Calculated properties

## BaBeSiO$_4$ (space group #8), CB electrons
r2SCAN with spin–orbit coupling results
Seebeck coefficient at 300 K (doping 1e+18 per cm³): -408 μV/K
Seebeck coefficient at 300 K (doping 1e+19 per cm³): -216 μV/K
Seebeck coefficient at 300 K (doping 1e+20 per cm³): -70 μV/K

## β-PbO (space group Pbcm), electrons
r2SCAN with spin–orbit coupling results
Seebeck coefficient at 300 K (doping 1e+18 per cm³): -491 μV/K
Seebeck coefficient at 300 K (doping 1e+19 per cm³): -295 μV/K
Seebeck coefficient at 300 K (doping 1e+20 per cm³): -123 μV/K
Seebeck coefficient at 300 K (doping 1e+21 per cm³): -26 μV/K

## K$_2$AuP (space group #63), p-type carriers
HSE06 with spin–orbit coupling results
Seebeck coefficient at 300 K (doping 1e+18 per cm³): 651 μV/K
Seebeck coefficient at 300 K (doping 1e+19 per cm³): 454 μV/K
Seebeck coefficient at 300 K (doping 1e+20 per cm³): 262 μV/K
Seebeck coefficient at 300 K (doping 1e+21 per cm³): 99 μV/K

## La$_2$Si$_3$O$_9$ (space group #176), CB electrons
r2SCAN with spin–orbit coupling results
Seebeck coefficient at 300 K (doping 1e+18 per cm³): -617 μV/K
Seebeck coefficient at 300 K (doping 1e+19 per cm³): -420 μV/K
Seebeck coefficient at 300 K (doping 1e+20 per cm³): -237 μV/K
Seebeck coefficient at 300 K (doping 1e+21 per cm³): -102 μV/K

## SmCuSn (space group P63mc), electrons
r2SCAN with spin–orbit coupling results
remark: The undoped crystal's own electrons and holes change the coefficient by 10 μV/K or more up to 10²¹ per cm³ at 300 K, up to 10²¹ at 600 K and up to 10²¹ at 900 K, and the second set's often at heavier doping and lower temperature too. Those values hang on the overlap, and on giving electrons and holes the same relaxation time. r2SCAN can close a real gap. In the DFT code and without spin-orbit coupling, HSE06 gives these bands no gap
Seebeck coefficient at 300 K (doping 1e+18 per cm³): -18 μV/K
Seebeck coefficient at 300 K (doping 1e+19 per cm³): -18 μV/K
Seebeck coefficient at 300 K (doping 1e+20 per cm³): -18 μV/K
Seebeck coefficient at 300 K (doping 1e+21 per cm³): -19 μV/K

## SrMgP$_2$O$_7$ (space group #14), CB electrons
r2SCAN with spin–orbit coupling results
Seebeck coefficient at 300 K (doping 1e+18 per cm³): -402 μV/K
Seebeck coefficient at 300 K (doping 1e+19 per cm³): -211 μV/K
Seebeck coefficient at 300 K (doping 1e+20 per cm³): -68 μV/K

## Na$_4$TeO$_5$ (space group #2), CB electrons
r2SCAN with spin–orbit coupling results
Seebeck coefficient at 300 K (doping 1e+18 per cm³): -394 μV/K
Seebeck coefficient at 300 K (doping 1e+19 per cm³): -205 μV/K
Seebeck coefficient at 300 K (doping 1e+20 per cm³): -65 μV/K

## MgHgSe2 (space group Cm), holes
r2SCAN with spin–orbit coupling results
remark: The undoped crystal's own electrons and holes change the coefficient by 10 μV/K or more up to 10¹⁸ per cm³ at 900 K, and the second set's often at heavier doping and lower temperature too. Those values hang on the gap, and on giving electrons and holes the same relaxation time. r2SCAN usually makes a gap too narrow. HSE06 gives these bands a gap of 1.43 eV
Seebeck coefficient at 300 K (doping 1e+18 per cm³): 486 μV/K
Seebeck coefficient at 300 K (doping 1e+19 per cm³): 295 μV/K
Seebeck coefficient at 300 K (doping 1e+20 per cm³): 143 μV/K
Seebeck coefficient at 300 K (doping 1e+21 per cm³): 55 μV/K

## Zr(H2PO4)(PO4)·2H2O (space group P21), electrons
r2SCAN with spin–orbit coupling results
remark: The electrons are so heavy that they may hop rather than move in bands, which the calculation assumes
Seebeck coefficient at 300 K (doping 1e+18 per cm³): -704 μV/K
Seebeck coefficient at 300 K (doping 1e+19 per cm³): -505 μV/K
Seebeck coefficient at 300 K (doping 1e+20 per cm³): -307 μV/K
Seebeck coefficient at 300 K (doping 1e+21 per cm³): -120 μV/K

## CuGa$_2$AsTe$_2$ (space group #119), p-type carriers
r2SCAN with spin–orbit coupling results
remark: The undoped crystal's own electrons and holes change the coefficient by 10 μV/K or more up to 10¹⁹ per cm³ at 600 K and up to 10¹⁹ at 900 K, and the second set's often at heavier doping and lower temperature too. Those values, of which some even have their sign reversed, hang on the gap, and on giving electrons and holes the same relaxation time. r2SCAN usually makes a gap too narrow. HSE06 gives these bands a gap of 0.77 eV
Seebeck coefficient at 300 K (doping 1e+18 per cm³): 359 μV/K
Seebeck coefficient at 300 K (doping 1e+19 per cm³): 203 μV/K
Seebeck coefficient at 300 K (doping 1e+20 per cm³): 99 μV/K
Seebeck coefficient at 300 K (doping 1e+21 per cm³): 41 μV/K

## BaSr$_2$O$_3$ (space group #164), CB electrons
r2SCAN with spin–orbit coupling results
Seebeck coefficient at 300 K (doping 1e+18 per cm³): -526 μV/K
Seebeck coefficient at 300 K (doping 1e+19 per cm³): -329 μV/K
Seebeck coefficient at 300 K (doping 1e+20 per cm³): -148 μV/K
Seebeck coefficient at 300 K (doping 1e+21 per cm³): -38 μV/K

## elpasolite-type (NH$_4$)$_2$NaGaF$_6$, p-type carriers
HSE06 with spin–orbit coupling results
remark: The holes are so heavy that they may hop rather than move in bands, which the calculation assumes
Seebeck coefficient at 300 K (doping 1e+18 per cm³): 839 μV/K
Seebeck coefficient at 300 K (doping 1e+19 per cm³): 641 μV/K
Seebeck coefficient at 300 K (doping 1e+20 per cm³): 443 μV/K
Seebeck coefficient at 300 K (doping 1e+21 per cm³): 245 μV/K

## CsAuF$_4$ (space group #71), CB electrons
r2SCAN with spin–orbit coupling results
Seebeck coefficient at 300 K (doping 1e+18 per cm³): -735 μV/K
Seebeck coefficient at 300 K (doping 1e+19 per cm³): -536 μV/K
Seebeck coefficient at 300 K (doping 1e+20 per cm³): -337 μV/K
Seebeck coefficient at 300 K (doping 1e+21 per cm³): -134 μV/K

## AgIn$_5$Te$_8$ (space group #111), p-type carriers
r2SCAN with spin–orbit coupling results
remark: The undoped crystal's own electrons and holes change the coefficient by 10 μV/K or more up to 10¹⁸ per cm³ at 600 K and up to 10¹⁹ at 900 K, and the second set's often at heavier doping and lower temperature too. Those values, of which some even have their sign reversed, hang on the gap, and on giving electrons and holes the same relaxation time. r2SCAN usually makes a gap too narrow. HSE06 gives these bands a gap of 0.90 eV
Seebeck coefficient at 300 K (doping 1e+18 per cm³): 393 μV/K
Seebeck coefficient at 300 K (doping 1e+19 per cm³): 230 μV/K
Seebeck coefficient at 300 K (doping 1e+20 per cm³): 162 μV/K
Seebeck coefficient at 300 K (doping 1e+21 per cm³): 79 μV/K

## Hf$_3$O$_3$N$_2$ (space group #36), p-type carriers
r2SCAN with spin–orbit coupling results
Seebeck coefficient at 300 K (doping 1e+18 per cm³): 702 μV/K
Seebeck coefficient at 300 K (doping 1e+19 per cm³): 504 μV/K
Seebeck coefficient at 300 K (doping 1e+20 per cm³): 309 μV/K
Seebeck coefficient at 300 K (doping 1e+21 per cm³): 135 μV/K

## In$_2$TiO$_5$ (space group #63), CB electrons
r2SCAN with spin–orbit coupling results
Seebeck coefficient at 300 K (doping 1e+18 per cm³): -541 μV/K
Seebeck coefficient at 300 K (doping 1e+19 per cm³): -345 μV/K
Seebeck coefficient at 300 K (doping 1e+20 per cm³): -163 μV/K
Seebeck coefficient at 300 K (doping 1e+21 per cm³): -43 μV/K

## PdF2-type MgF$_2$, p-type carriers
HSE06 with spin–orbit coupling results
remark: The holes are so heavy that they may hop rather than move in bands, which the calculation assumes
Seebeck coefficient at 300 K (doping 1e+18 per cm³): 809 μV/K
Seebeck coefficient at 300 K (doping 1e+19 per cm³): 611 μV/K
Seebeck coefficient at 300 K (doping 1e+20 per cm³): 414 μV/K
Seebeck coefficient at 300 K (doping 1e+21 per cm³): 226 μV/K

## CdZnTe$_2$ (space group #156), CB electrons
HSE06 with spin–orbit coupling results
Seebeck coefficient at 300 K (doping 1e+18 per cm³): -220 μV/K
Seebeck coefficient at 300 K (doping 1e+19 per cm³): -75 μV/K
Seebeck coefficient at 300 K (doping 1e+20 per cm³): -22 μV/K

## K$_2$AuBi (space group #63), p-type carriers
r2SCAN with spin–orbit coupling results
remark: The undoped crystal's own electrons and holes change the coefficient by 10 μV/K or more up to 10¹⁸ per cm³ at 900 K, and the second set's often at heavier doping and lower temperature too. Those values hang on the gap, and on giving electrons and holes the same relaxation time. r2SCAN usually makes a gap too narrow. HSE06 gives these bands a gap of 1.28 eV
Seebeck coefficient at 300 K (doping 1e+18 per cm³): 634 μV/K
Seebeck coefficient at 300 K (doping 1e+19 per cm³): 436 μV/K
Seebeck coefficient at 300 K (doping 1e+20 per cm³): 242 μV/K
Seebeck coefficient at 300 K (doping 1e+21 per cm³): 91 μV/K

## PtAlTaO6 (space group P42nm), holes
r2SCAN with spin–orbit coupling results
Seebeck coefficient at 300 K (doping 1e+18 per cm³): 756 μV/K
Seebeck coefficient at 300 K (doping 1e+19 per cm³): 557 μV/K
Seebeck coefficient at 300 K (doping 1e+20 per cm³): 358 μV/K
Seebeck coefficient at 300 K (doping 1e+21 per cm³): 156 μV/K

## Ca$_4$MgS$_5$ (space group #71), p-type carriers
HSE06 with spin–orbit coupling results
Seebeck coefficient at 300 K (doping 1e+18 per cm³): 512 μV/K
Seebeck coefficient at 300 K (doping 1e+19 per cm³): 319 μV/K
Seebeck coefficient at 300 K (doping 1e+20 per cm³): 154 μV/K
Seebeck coefficient at 300 K (doping 1e+21 per cm³): 53 μV/K

## Ag$_2$SeF$_6$ (space group #12), p-type carriers
HSE06 with spin–orbit coupling results
Seebeck coefficient at 300 K (doping 1e+18 per cm³): 588 μV/K
Seebeck coefficient at 300 K (doping 1e+19 per cm³): 391 μV/K
Seebeck coefficient at 300 K (doping 1e+20 per cm³): 202 μV/K
Seebeck coefficient at 300 K (doping 1e+21 per cm³): 65 μV/K

## TiSnO$_4$ (space group #109), CB electrons
r2SCAN with spin–orbit coupling results
Seebeck coefficient at 300 K (doping 1e+18 per cm³): -514 μV/K
Seebeck coefficient at 300 K (doping 1e+19 per cm³): -318 μV/K
Seebeck coefficient at 300 K (doping 1e+20 per cm³): -140 μV/K
Seebeck coefficient at 300 K (doping 1e+21 per cm³): -41 μV/K

## spinel ZnGa$_2$O$_4$ (space group #227), CB electrons
HSE06 with spin–orbit coupling results
Seebeck coefficient at 300 K (doping 1e+18 per cm³): -330 μV/K
Seebeck coefficient at 300 K (doping 1e+19 per cm³): -148 μV/K
Seebeck coefficient at 300 K (doping 1e+20 per cm³): -40 μV/K

## chalcopyrite AgInSe2 (space group I-42d), holes
HSE06 with spin–orbit coupling results
Seebeck coefficient at 300 K (doping 1e+18 per cm³): 428 μV/K
Seebeck coefficient at 300 K (doping 1e+19 per cm³): 244 μV/K
Seebeck coefficient at 300 K (doping 1e+20 per cm³): 118 μV/K
Seebeck coefficient at 300 K (doping 1e+21 per cm³): 49 μV/K

## paraelectric Sn$_2$P$_2$S$_6$, p-type carriers
HSE06 with spin–orbit coupling results
Seebeck coefficient at 300 K (doping 1e+18 per cm³): 590 μV/K
Seebeck coefficient at 300 K (doping 1e+19 per cm³): 392 μV/K
Seebeck coefficient at 300 K (doping 1e+20 per cm³): 199 μV/K
Seebeck coefficient at 300 K (doping 1e+21 per cm³): 66 μV/K

## BaZnTiSe$_4$ (space group #125), CB electrons
r2SCAN with spin–orbit coupling results
Seebeck coefficient at 300 K (doping 1e+18 per cm³): -563 μV/K
Seebeck coefficient at 300 K (doping 1e+19 per cm³): -368 μV/K
Seebeck coefficient at 300 K (doping 1e+20 per cm³): -198 μV/K
Seebeck coefficient at 300 K (doping 1e+21 per cm³): -103 μV/K

## Ca2NbO3N (space group Cmc21), holes
HSE06 with spin–orbit coupling results
Seebeck coefficient at 300 K (doping 1e+18 per cm³): 775 μV/K
Seebeck coefficient at 300 K (doping 1e+19 per cm³): 577 μV/K
Seebeck coefficient at 300 K (doping 1e+20 per cm³): 379 μV/K
Seebeck coefficient at 300 K (doping 1e+21 per cm³): 189 μV/K

## anti-Ruddlesden-Popper Na$_4$OI$_2$, p-type carriers
HSE06 with spin–orbit coupling results
Seebeck coefficient at 300 K (doping 1e+18 per cm³): 675 μV/K
Seebeck coefficient at 300 K (doping 1e+19 per cm³): 478 μV/K
Seebeck coefficient at 300 K (doping 1e+20 per cm³): 289 μV/K
Seebeck coefficient at 300 K (doping 1e+21 per cm³): 136 μV/K

## Ag2Hf(BO3)2 (space group C2/m), electrons
HSE06 with spin–orbit coupling results
Seebeck coefficient at 300 K (doping 1e+18 per cm³): -388 μV/K
Seebeck coefficient at 300 K (doping 1e+19 per cm³): -198 μV/K
Seebeck coefficient at 300 K (doping 1e+20 per cm³): -61 μV/K

## MgTiN$_2$ (space group #166), CB electrons
r2SCAN with spin–orbit coupling results
remark: The undoped crystal's own electrons and holes change the coefficient by 10 μV/K or more up to 10¹⁸ per cm³ at 600 K and up to 10¹⁹ at 900 K, and the second set's often at heavier doping and lower temperature too. Those values hang on the gap, and on giving electrons and holes the same relaxation time. r2SCAN usually makes a gap too narrow. HSE06 gives these bands a gap of 1.27 eV
Seebeck coefficient at 300 K (doping 1e+18 per cm³): -526 μV/K
Seebeck coefficient at 300 K (doping 1e+19 per cm³): -329 μV/K
Seebeck coefficient at 300 K (doping 1e+20 per cm³): -149 μV/K
Seebeck coefficient at 300 K (doping 1e+21 per cm³): -42 μV/K

## CeHf$_3$O$_8$ (space group #2), CB electrons
r2SCAN with spin–orbit coupling results
remark: The electrons are so heavy that they may hop rather than move in bands, which the calculation assumes
Seebeck coefficient at 300 K (doping 1e+18 per cm³): -818 μV/K
Seebeck coefficient at 300 K (doping 1e+19 per cm³): -620 μV/K
Seebeck coefficient at 300 K (doping 1e+20 per cm³): -421 μV/K
Seebeck coefficient at 300 K (doping 1e+21 per cm³): -217 μV/K